{"formula": "FeSeS", "sg": "Pmn2_1", "xc": "DFT (PBEsol)", "remark": "doubtful", "crystallographic density Dx [g/cc]": 6.412, "b lattice parameter [angstrom]": 4.553}
{"formula": "AlGaP2", "sg": "P-4m2", "case": "2 + 2 superlattice", "xc": "DFT (PBEsol)", "crystallographic density Dx [g/cc]": 3.247, "mean nearest-neighbor separation [angstrom]": 2.361, "a-axis length [angstrom]": 3.860, "cell parameter along the c axis [angstrom]": 10.89, "mean interatomic distance between aluminum and its 4 nearest neighbouring atoms [angstrom]": 2.365, "mean interatomic distance between gallium and its 4 nearest neighbouring atoms [angstrom]": 2.359}
{"formula": "ordered Cs0.5Rb0.5AuTe", "sg": "P2/m", "case": "2 + 2 superlattice", "xc": "DFT (PBEsol)", "crystallographic density Dx [g/cc]": 6.474, "mean nearest-neighbor separation [angstrom]": 2.957, "a-axis length [angstrom]": 7.238, "b lattice parameter [angstrom]": 5.258, "cell parameter along the c axis [angstrom]": 11.69, "interaxial angle β in the conventional cell [deg]": 90.16}
{"formula": "CsCl-type LiAg", "sg": "Pm-3m", "xc": "DFT (PBE)", "crystallographic density Dx [g/cc]": 5.940, "mean nearest-neighbor separation [angstrom]": 2.752, "a-axis length [angstrom]": 3.178, "mean interatomic distance between silver and its 8 nearest neighbouring atoms [angstrom]": 2.752, "experiment": "density 5.99 g/cm³ (CsCl type), a = 3.17 Å (β, CsCl type, 298 K)"}
{"formula": "ordered Zn0.5Cd0.5Se0.5Te0.5", "sg": "P3m1", "case": "2 + 2 superlattice", "xc": "DFT (PBEsol)", "crystallographic density Dx [g/cc]": 5.716, "mean nearest-neighbor separation [angstrom]": 2.568, "a-axis length [angstrom]": 4.271, "cell parameter along the c axis [angstrom]": 14.14, "mean interatomic distance between cadmium and its 4 nearest neighbouring atoms [angstrom]": 2.686, "mean interatomic distance between zinc and its 4 nearest neighbouring atoms [angstrom]": 2.576}
{"formula": "Zn3Cd3S2Se2Te2", "sg": "Pm", "case": "1 + 1 superlattice", "xc": "DFT (PBE)", "crystallographic density Dx [g/cc]": 5.141, "mean nearest-neighbor separation [angstrom]": 2.507, "a-axis length [angstrom]": 6.049, "b lattice parameter [angstrom]": 4.241, "cell parameter along the c axis [angstrom]": 12.72, "interaxial angle β in the conventional cell [deg]": 90.02}
{"formula": "SrPbBiTaO6", "sg": "Amm2", "case": "2 + 2 superlattice", "xc": "DFT (PBEsol)", "crystallographic density Dx [g/cc]": 7.844, "mean nearest-neighbor separation [angstrom]": 2.073, "a-axis length [angstrom]": 16.26, "b lattice parameter [angstrom]": 6.238, "cell parameter along the c axis [angstrom]": 6.517, "mean interatomic distance between lead and its 3 nearest neighbouring atoms [angstrom]": 2.387}
{"formula": "MnFeS2O8", "sg": "Amm2", "case": "2 + 2 superlattice", "xc": "DFT (PBE)", "crystallographic density Dx [g/cc]": 3.395, "mean nearest-neighbor separation [angstrom]": 1.588, "a-axis length [angstrom]": 13.60, "b lattice parameter [angstrom]": 5.340, "cell parameter along the c axis [angstrom]": 8.162, "mean interatomic distance between manganese and its 6 nearest neighbouring atoms [angstrom]": 2.218}
{"formula": "FeMnB2", "sg": "Pmc21", "xc": "DFT (PBEsol)", "crystallographic density Dx [g/cc]": 6.875, "mean nearest-neighbor separation [angstrom]": 1.966, "a-axis length [angstrom]": 2.952, "b lattice parameter [angstrom]": 4.034, "cell parameter along the c axis [angstrom]": 5.371, "mean interatomic distance between manganese and its 7 nearest neighbouring atoms [angstrom]": 2.146}
{"formula": "In2MgZnSi2N6", "sg": "P1", "case": "1 + 1 superlattice", "xc": "DFT (r2SCAN)", "crystallographic density Dx [g/cc]": 5.321, "mean nearest-neighbor separation [angstrom]": 1.851, "a-axis length [angstrom]": 5.147, "b lattice parameter [angstrom]": 5.670, "cell parameter along the c axis [angstrom]": 5.670, "mean interatomic distance between zinc and its 4 nearest neighbouring atoms [angstrom]": 2.066}
{"formula": "ordered Cs0.5Rb0.5Br", "sg": "P4/mmm", "case": "2 + 2 superlattice", "xc": "DFT (r2SCAN)", "crystallographic density Dx [g/cc]": 4.154, "mean nearest-neighbor separation [angstrom]": 3.647, "a-axis length [angstrom]": 4.223, "cell parameter along the c axis [angstrom]": 16.95, "mean interatomic distance between cesium and its 8 nearest neighbouring atoms [angstrom]": 3.709, "mean interatomic distance between rubidium and its 8 nearest neighbouring atoms [angstrom]": 3.616}
{"formula": "AlGaN2", "sg": "P-6m2", "case": "1 + 1 superlattice", "xc": "DFT (PBE)", "crystallographic density Dx [g/cc]": 4.798, "mean nearest-neighbor separation [angstrom]": 1.917, "a-axis length [angstrom]": 3.321, "cell parameter along the c axis [angstrom]": 4.520, "mean interatomic distance between aluminum and its 5 nearest neighbouring atoms [angstrom]": 2.054, "mean interatomic distance between gallium and its 5 nearest neighbouring atoms [angstrom]": 2.054}
{"formula": "ordered In0.5Al0.5N", "sg": "Pmc2_1", "xc": "DFT (PBEsol)", "crystallographic density Dx [g/cc]": 5.527, "mean nearest-neighbor separation [angstrom]": 1.958, "a-axis length [angstrom]": 3.295, "b lattice parameter [angstrom]": 5.760, "cell parameter along the c axis [angstrom]": 5.376, "mean interatomic distance between aluminum and its 4 nearest neighbouring atoms [angstrom]": 1.909}
{"formula": "WVSe2Te2", "sg": "P3m1", "xc": "PBE+D3(BJ)", "crystallographic density Dx [g/cc]": 8.304, "mean nearest-neighbor separation [angstrom]": 2.573, "a-axis length [angstrom]": 3.396, "cell parameter along the c axis [angstrom]": 12.98, "mean interatomic distance between selenium and its 3 nearest neighbouring atoms [angstrom]": 2.508}
{"formula": "ordered Cs0.5Rb0.5CaYTe3", "sg": "C2/m", "case": "2 + 2 superlattice", "xc": "DFT (PBE)", "crystallographic density Dx [g/cc]": 4.162, "mean nearest-neighbor separation [angstrom]": 3.143, "a-axis length [angstrom]": 17.06, "b lattice parameter [angstrom]": 4.751, "cell parameter along the c axis [angstrom]": 24.45, "interaxial angle β in the conventional cell [deg]": 90.04}
{"formula": "ScInB2O6", "sg": "R-3", "case": "1 + 1 superlattice", "xc": "DFT (PBEsol)", "crystallographic density Dx [g/cc]": 4.499, "mean nearest-neighbor separation [angstrom]": 1.536, "a-axis length [angstrom]": 4.813, "cell parameter along the c axis [angstrom]": 15.31, "mean interatomic distance between scandium and its 6 nearest neighbouring atoms [angstrom]": 2.114, "mean interatomic distance between indium and its 6 nearest neighbouring atoms [angstrom]": 2.179}